{"compound": "gallium nitride (GaN)", "system": "interstitial Ti atom (Ti_i), charge +2, spin 1, about C3v symmetry, nucleus: Ga with 4 N at 1.82 to 2.12 Å and 1 Ti at 2.34 Å, 2.34 Å from the atom with the most spin, mean of 3 alike", "method": "DFT-HSE06", "e²qQ/h for ⁶⁹Ga [MHz]": -64.0, "EFG asymmetry parameter η": 0.29, "spin density integrated over the atom's Voronoi cell [electrons]": 0.038, "PAW-sphere s spin population of the atom [electrons]": 0.004, "local p-channel spin population (PAW-sphere projection) [electrons]": 0.012, "integrated d spin density inside the atomic PAW sphere [electrons]": 0.017}